First-principles data

With PBEsol, we obtain for a (10-10)-oriented ZnRh4Sc3 surface (R-3m, no. 166) (3.8 Å thin film) a theoretical band gap of 0.00 eV. Calculations on B-site Hg (site 1 of 2) in Al3InB2As6 (P1, no. 1) (1-in-4 replacement) with LDA yield a theoretical gap between filled and empty levels of 0.000 eV and a theoretical widest gap near the Fermi level of 0.211 eV. With LDA, we obtain for Ga3AlIn3P2As5 (Cm, no. 8) (remark: doubtful: it includes the strain energy of another functional's geometry) an energy of mixing from In3Al4P2As5 and In3Ga4P2As5 in the Cm structure of 0.028 meV/atom. With BEEF-vdW, we obtain for PdNiMn2 (P4/mmm, no. 123) (remark: doubtful: it includes the strain energy of another functional's geometry) an energy of mixing from MnPd and MnNi in the P4/mmm structure of 50.73 meV/atom.